Simulation summary

Q: What does OFR2 give for Au$_{\mathrm{Ir}}$ (14-fold site) in Zr$_3$Ir$_4$ (R$\bar{3}$) (1/16 substitution)?
A: The density of states N(E) averaged over approximately E$_F$ ± 0.4 eV is 0.575 states/eV per atom.

Q: What does DFT-HSE06 give for Vac$_{\mathrm{Mo}}$ (q = 0) (site 3 of 4) in NbMo$_{15}$ (Pm$\bar{3}$m) (32-site supercell)?
A: The density of states N(E) averaged over approximately E$_F$ ± 0.4 eV is 0.473 states/eV per atom.

Task: estimate the LAK result for Pt$_{\mathrm{Ir}}$ in MgYIr$_4$ (F$\bar{4}$3m) (x_Pt = 25%).
Answer: density of states N(E) averaged over approximately E$_F$ ± 0.4 eV 0.728 states/eV per atom

Task: estimate the optB86b-vdW result for Ti$_{\mathrm{Ru}}$ (q = 0) (next to 8 Ti) in Ti$_2$Ru$_3$IrAl$_2$ (P4/mmm) (32-site supercell).
Answer: density of states N(E) averaged over approximately E$_F$ ± 0.4 eV 0.483 states/eV per atom

Task: estimate the DFT-r2SCAN result for a neutral Al-on-Ni antisite in Heusler HfNi2Al (Fm-3m) (32-atom cell).
Answer: density of states N(E) averaged over approximately E$_F$ ± 0.4 eV 0.606 states/eV per atom

Task: estimate the DFT-HSE06 result for Ni substituting for Zn in Mg3Sc2Au2Zn (P-4m2) (1 in 4).
Answer: density of states N(E) averaged over approximately E$_F$ ± 0.4 eV 0.410 states/eV per atom

Task: estimate the HISS result for V$_2$Ru$_3$ (I4/mmm).
Answer: density of states N(E) averaged over approximately E$_F$ ± 0.4 eV 0.421 states/eV per atom

Q: What does rVV10 give for Mg substituting for Hf in 1T-HfTe2 (P-3m1) (11.1% Mg)?
A: The density of states N(E) averaged over approximately E$_F$ ± 0.4 eV is 0.316 states/eV per atom.